First-principles data

## wurtzite GaN (P63mc), O on N's site next to a vacancy of N, charge +1, spin 1/2, about Cs symmetry, nucleus: N with 4 Ga at 1.94 Å, 4.83 Å from the atom with the most spin, mean of 2 alike
HSE results
¹⁴N principal hyperfine coupling constant (smallest in magnitude): 14.4 MHz
¹⁴N principal hyperfine coupling constant (middle by magnitude): 14.5 MHz
largest-magnitude principal component of the nitrogen-14 hyperfine interaction: 20.1 MHz
core spin-polarisation contribution to the ¹⁴N Fermi contact term: -1.61 MHz

## wurtzite aluminum nitride, Mg_Al–Sc_Al pair, charge 0, spin 1/2, about Cs symmetry, nucleus: N with 4 Al at 1.89 Å, 2.9 Å from the atom with the most spin, mean of 2 alike
HSE results
¹⁴N principal hyperfine coupling constant (smallest in magnitude): -0.45 MHz
¹⁴N principal hyperfine coupling constant (middle by magnitude): -0.48 MHz
largest-magnitude principal component of the nitrogen-14 hyperfine interaction: 8.87 MHz
core spin-polarisation contribution to the ¹⁴N Fermi contact term: -2.99 MHz

## hexagonal La2O3 (P-3m1), N on O's site next to Y on La's site, charge 0, spin 1/2, on the O site with 6 La at a mean 2.73 Å, about Cs symmetry, nucleus: N with 1 Y at 2.69 Å, 5 La at 2.71 to 2.87 Å and 2 O at 3.05 Å, part of the defect and with the most spin
HSE results
¹⁴N principal hyperfine coupling constant (smallest in magnitude): -22.4 MHz
¹⁴N principal hyperfine coupling constant (middle by magnitude): -22.4 MHz
largest-magnitude principal component of the nitrogen-14 hyperfine interaction: 84.7 MHz
core spin-polarisation contribution to the ¹⁴N Fermi contact term: -37.8 MHz

## cubic boron nitride, B_N, charge +3, spin 1/2, about C1 symmetry, nucleus: N with 4 B at 1.48 to 1.58 Å, 2.69 Å from the atom with the most spin
HSE results
remark: this charge is never the stable one
¹⁴N principal hyperfine coupling constant (smallest in magnitude): 2.37 MHz
¹⁴N principal hyperfine coupling constant (middle by magnitude): 2.40 MHz
largest-magnitude principal component of the nitrogen-14 hyperfine interaction: 8.62 MHz
core spin-polarisation contribution to the ¹⁴N Fermi contact term: -1.72 MHz